DFT results

r2SCAN predicts that the (001) surface of Mg2ZnN2 (I4/mmm) (ending in Mg over N) has a calculated Eg(surface) of 0.74 eV.
r²SCAN+U+rVV10 predicts that the (0001) surface of Cs3Cr2Br9 (P63/mmc) (ending in Cs over 3 Br) has a calculated Eg(surface) of 2.07 eV.
r²SCAN+rVV10 predicts that a (0 0 1) slab of C₂H₈Cl₂CuN₄ (C2/c, No. 15) (top layer H (out of H₃N), then half a plane of H, half a plane of C₂H₄, half a plane of H, CN, Cl, H₂N (out of H₃N) and HN) has a calculated Eg(surface) of 1.21 eV.
r2SCAN gives a (1 0 0) slab of Bi1 Ir1 Se1 (P2₁3, No. 198) (top layer BiSe, then Ir) a calculated Eg(surface) of 0.37 eV.
r2SCAN gives a (1 0 0) slab of As1 Cu1 Mg1 (P4/nmm, No. 129) (top layer half a plane of As1 Cu1 Mg1, then As1 Cu1 Mg1) a calculated Eg(surface) of 0.00 eV.
r2SCAN gives a (1 0 0) slab of beryllium sulfide (P4₂/mnm, No. 136) (top layer Be, then S) a calculated Eg(surface) of 3.73 eV.
r2SCAN gives the (100) surface of NaPTeO5 (P-1) (ending in TeO2 over O) a calculated Eg(surface) of 4.10 eV.
r²SCAN+rVV10 predicts that a (101̄0) slab of H6 In1 N1 O6 P2 (P6₃mc, No. 186) (top layer half a plane of H₂P₂, then O) has a calculated Eg(surface) of 2.11 eV.
r²SCAN+U predicts that a (0 0 1) slab of Ca1 O3 V1 (P1̄, No. 2) (top layer Ca, then 3 O) has a calculated Eg(surface) of 1.13 eV.
r2SCAN gives the (001) surface of K6Ti2O7 (P21/c) (ending in O over K and TiO) a calculated Eg(surface) of 3.27 eV.
r2SCAN predicts that a (101̄2) slab of As1 Cu1 Sr1 (P6₃/mmc, No. 194) (top layer CuAs, then 2 Sr) has a calculated Eg(surface) of 0.11 eV.
r²SCAN+U predicts that the (010) surface of wolframite-type NiMoO4 (P2/c) (ending in 2 O over Ni) has a calculated Eg(surface) of 2.46 eV.
r²SCAN+rVV10 predicts that a (0 1 0) slab of lanthanum iodide (Cmcm, No. 63) (top layer I, then 2 I) has a calculated Eg(surface) of 2.16 eV.
r²SCAN+U gives a (101̄1) slab of Ni1 O2 Zn1 (R3̄m, No. 166) (top layer half a plane of Zn, then O) a calculated Eg(surface) of 1.22 eV.
r²SCAN+U predicts that the (100) surface of AgVP2O7 (P21/c) (ending in O over O and P) has a calculated Eg(surface) of 1.45 eV.
r²SCAN+rVV10 gives a (1 0 1) slab of Cu2 Mg1 Sn1 Te4 (I4̄2m, No. 121) (top layer half a plane of Mg, then Te) a calculated Eg(surface) of 0.40 eV.
r2SCAN gives a (0 0 1) slab of Li1 O6 Os1 Sm2 (P2₁/c, No. 14) (top layer half a plane of Sm₂O₂, then 2 O, LiOs, 2 O, Sm₂O₂ and 2 O) (remark: 4f levels left out) a calculated Eg(surface) of 1.21 eV.
r2SCAN gives a (0 1 0) slab of As3 La1 Si1 (Pna2₁, No. 33) (top layer As, then Si₂As) a calculated Eg(surface) of 0.13 eV.
r²SCAN+rVV10 gives a (101̄1) slab of Ge1 In1 Te3 (P3̄1m, No. 162) (top layer Te, then In) a calculated Eg(surface) of 0.73 eV.
r2SCAN predicts that a (1 0 1) slab of Ag1 Al1 Hg2 S4 (I4̄2m, No. 121) (top layer half a plane of Ag, then S) has a calculated Eg(surface) of 0.87 eV.
r2SCAN gives a (0 1 0) slab of Bi4 Fe1 S7 (C2/m, No. 12) (top layer Bi4 Fe1 S7, then Bi4 Fe1 S7) a calculated Eg(surface) of 0.35 eV.
r²SCAN+rVV10 predicts that the (10-11) surface of Ag2PtF6 (R-3) (ending in F over Ag) has a calculated Eg(surface) of 2.57 eV.
r2SCAN predicts that a (1 0 1) slab of B1 Li1 Si2 (P4₂/nmc, No. 137) (top layer Li, then 2 Si) has a calculated Eg(surface) of 0.00 eV.
r2SCAN gives a (2 1 1̄) slab of alpha-Sr₂Cu(BO₃)₂ (top layer O (out of BO₂), then O (out of BO), B (out of BO), BO (out of BO₂) and Sr₂O₂) a calculated Eg(surface) of 1.39 eV.